First-principles data

formula & space group & system & theory & remark & result \\
\hline
orthorhombic ordered Zr$_{0.5}$Ti$_{0.5}$PtSi & Pmn2$_1$ & - & DFT-PBE & doubtful & Hill-averaged shear modulus G$_H$ 98.85 GPa; Hill-averaged Young's modulus 251.9 GPa; Hill-averaged Poisson ratio 0.274; speed of sound (longitudinal, polycrystalline) 5.564 km s⁻¹; polycrystalline transverse sound velocity 3.104 km s⁻¹; Debye characteristic temperature from elastic data 410.1 K \\
orthorhombic Li$_6$Cl$_4$IBr & Cmmm & - & DFT (LDA) & - & polycrystalline transverse sound velocity 2.804 km s⁻¹; Debye characteristic temperature from elastic data 352.6 K \\
trigonal HfZrTaSe$_6$ & P312 & - & DFT (LDA) & doubtful: it includes the strain energy of another functional's geometry & formation energy from the elements -1.15 eV per atom \\
Ti2PtNiSi2 & P21/m & (010) surface, 7.4 Å film & DFT-PBEsol & - & average nearest-neighbour interatomic distance 2.379 Å; film thickness (nucleus to nucleus) 5.929 Å; minimum distance between any two atoms 2.185 Å \\
TiSi$_2$ & - & (100) film, about 7 Å thick & WC & - & average DOS within approximately ±0.2 eV of the Fermi level 0.635 states/eV per atom \\
(001)-oriented orthorhombic W$_2$MoSi$_6$ surface & C222 & 6.6 Å film & DFT-PBE & - & WF 4.27 eV \\
orthorhombic WReO$_6$ & Pmma & substitutional As impurity at the O site (site 1 of 5), 4.17% As & DFT-PBEsol & - & a 5.480 Å; unit cell dimension b 3.747 Å; lattice constant c 10.69 Å; mean dopant-site bond length (CN = 2) 2.091 Å; per-atom volume change ΔV/V$_0$ 1.997 % \\
(11$\bar{2}$0)-oriented trigonal Ga$_2$AlP$_3$ surface & P3m1 & 3.8 Å film & DFT-PBE & doubtful: it includes the strain energy of another functional's geometry & E$_{surf}$ 0.65 J m-2 \\
HfTiVN3 & P3m1 & neutral Hf vacancy, 24-atom cell & DFT (r2SCAN) & - & average DOS within approximately ±0.4 eV of the Fermi level 0.395 states/eV per atom \\
RbAuO2 & Cmcm & (100) surface, 9.4 Å film & DFT-PBE & doubtful: it includes the strain energy of another functional's geometry & E$_{surf}$ 0.20 J m-2 \\
(100)-oriented tetragonal RuAl$_2$ surface & I4/mmm & 9.5 Å film & DFT-PBE & - & average nearest-neighbour interatomic distance 2.570 Å; film thickness (nucleus to nucleus) 7.826 Å; minimum distance between any two atoms 2.498 Å \\
tetragonal MgTi$_2$O$_4$ & I4$_1$/amd & neutral Mg vacancy defect, 28-atom cell & DFT (r2SCAN) & - & average outward relaxation of the first-neighbor shell around the defect 0.117 Å; largest displacement magnitude among host-lattice atoms 0.117 Å \\
orthorhombic ordered Sr$_{1.5}$Ca$_{1.5}$AuZn & Amm2 & - & PET-OMAD-S (machine-learned potential) & - & formation energy from the elements -0.38 eV per atom \\
monoclinic Al$_3$B$_5$N$_8$ & Cm & neutral N vacancy defect (site 7 of 8), 32-atom cell & r2SCAN+D4 & doubtful & net μ$_{spin}$ per cell 0.195 Bohr magnetons; largest single-site spin moment (m$_{max}$) 0.057 Bohr magnetons \\
YSc3AlN5 & R3m & neutral N vacancy (site 3 of 5), 30-atom cell, from the pure elements & DFT (r2SCAN) & doubtful & defect formation energy 3.37 eV \\
monoclinic Zn$_2$CdHg$_3$Te$_6$ & Cm & - & DFT (r2SCAN) & - & cell volume per atom 33.0 Å³/atom \\
cubic CuNi$_3$Al$_4$ & Im$\bar{3}$m & - & DFT-PBE & - & cell volume per atom 12.4 Å³/atom \\
Sr2ZrTiO6 & I4/m & N substituting for O (6-fold site), 16.7% N & WC & - & net μ$_{spin}$ per cell 1 Bohr magnetons; largest single-site spin moment (m$_{max}$) 0.498 Bohr magnetons \\
Sb2ScFeO6 & R3m & - & SevenNet-0 (machine-learned potential) & not the ground state & cell volume per atom 14.5 Å³/atom \\
cubic In & Im$\bar{3}$m & substitutional Pb atom, 1 in 32 & SevenNet-0 (machine-learned potential) & - & substitution energy E$_{sub}$ -0.02 eV \\
(101)-oriented tetragonal Nb$_2$WMo$_2$ surface & I4/mmm & 9.4 Å film & DFT-PBE & - & average DOS within approximately ±0.2 eV of the Fermi level 1.009 states/eV per atom \\
monoclinic ordered Ge$_{0.5}$Si$_{4.5}$C$_2$ & Cm & neutral Si self-interstitial, 42-atom cell & DFT (r2SCAN) & - & largest displacement magnitude among host-lattice atoms 1.221 Å \\
InGaAlN3 & P3m1 & neutral N vacancy (next to 3 Ga and 1 In), 24-atom cell, from the pure elements & DFT (LDA) & doubtful: it includes the strain energy of another functional's geometry & defect formation energy 3.62 eV \\
orthorhombic PbSnO$_2$ & Pmma & sheet, 1 layer & rev-vdW-DF2 & - & formation energy from the elements -1.28 eV per atom \\